N replacing O (next to 2 Nb and 1 Ta) in NbTaO$_{5}$ (space group Pmn2$_{1}$, no. 31) (substitution level 1/20) was studied in PBE, where its total spin moment per cell equals 1.001 μB and its maximum atom-resolved spin moment equals 0.452 μB.

A neutral missing P atom (site 2 of 4) in ordered InP$_{0.8}$As$_{0.2}$ (space group Cm, no. 8) (supercell size: 30 atoms) was studied in HSEsol (remark: doubtful), where its total spin moment per cell equals 0.000 μB and its maximum atom-resolved spin moment equals 0.000 μB.

Within PBE+D3, Zn replacing Cu in ordered CuAl$_{0.5}$Ga$_{0.5}$O$_{2}$ (space group P$\bar{3}$m1, no. 164) (substitution level 1/8) (remark: doubtful) is found to have a total spin moment per cell of 0.000 μB and a maximum atom-resolved spin moment of 0.000 μB.

Within PBEsol, a neutral missing N atom (site 3 of 3) in AlGa$_{5}$N$_{5}$P (space group R3, no. 146) (supercell size: 24 atoms) (remark: doubtful) is found to have a total spin moment per cell of 0.114 μB and a maximum atom-resolved spin moment of 0.014 μB.

Li substituting for Zn in Mg2ZnO3 (space group C2/c) (1 in 6) was studied in PBE (remark: doubtful), where its total spin moment per cell equals 0.388 μB and its maximum atom-resolved spin moment equals 0.037 μB.

Within PBE, a neutral missing Cd atom (site 3 of 4) in Zn$_{2}$Cd$_{4}$S$_{3}$Se$_{3}$ (space group P3m1, no. 156) (supercell size: 36 atoms) (remark: doubtful) is found to have a total spin moment per cell of 0.497 μB and a maximum atom-resolved spin moment of 0.102 μB.

Bi substituting for Hg in MnHg2S3 (space group I-4m2) (1 in 8) was studied in r2SCAN (remark: doubtful), where its total spin moment per cell equals 0.033 μB and its maximum atom-resolved spin moment equals 3.995 μB.

A neutral missing As atom in zinc-blende GaAs (supercell size: 32 atoms) was studied in LDA (remark: doubtful), where its total spin moment per cell equals 0.002 μB and its maximum atom-resolved spin moment equals 0.000 μB.

Cd replacing Tl in TlCsClBr (space group P4mm, no. 99) (substitution level 1/8) was studied in LDA (remark: doubtful), where its total spin moment per cell equals 0.000 μB and its maximum atom-resolved spin moment equals 0.000 μB.

Within r2SCAN+rVV10, vanadium replacing Nb in MoNbSe$_{2}$Te$_{2}$ (space group P$\bar{6}$m2, no. 187) (25% V substitution) is found to have a total spin moment per cell of 2.615 μB and a maximum atom-resolved spin moment of 1.586 μB.

A neutral interstitial H atom in Ga$_{3}$BAs$_{4}$ (space group P$\bar{4}$3m, no. 215) (supercell size: 32 atoms) was studied in r2SCAN, where its total spin moment per cell equals 1 μB and its maximum atom-resolved spin moment equals 0.260 μB.

N replacing O (site 3 of 3) in ZrPb$_{2}$GeO$_{6}$ (space group I4mm, no. 107) (8.33% N substitution) was studied in PBEsol, where its total spin moment per cell equals 0.917 μB.

Within PBEsol, Ge replacing Al (site 2 of 2) in gamma-AlH$_{3}$ (8.33% Ge substitution) (remark: doubtful) is found to have a total spin moment per cell of 0.457 μB and a maximum atom-resolved spin moment of 0.082 μB.

Neutral interstitial Mo in ordered W$_{0.25}$Mo$_{0.75}$S$_{2}$ (space group Pmm2, no. 25) (supercell size: 24 atoms) was studied in rev-vdW-DF2 (remark: doubtful), where its total spin moment per cell equals 0.143 μB and its maximum atom-resolved spin moment equals 0.059 μB.

O replacing N in BC$_{2}$N (space group P222$_{1}$, no. 17) (biaxial ε$_{∥}$ = -0.8% on (010), doping level 1/8) was studied in PBEsol (remark: doubtful), where its total spin moment per cell equals 0.412 μB and its maximum atom-resolved spin moment equals 0.063 μB.

A neutral missing Cl atom (site 2 of 2) in PtCs$_{2}$Cl$_{3}$F$_{3}$ (space group Fmm2, no. 42) (supercell size: 36 atoms) was studied in PBEsol, where its total spin moment per cell equals 1 μB and its maximum atom-resolved spin moment equals 0.379 μB.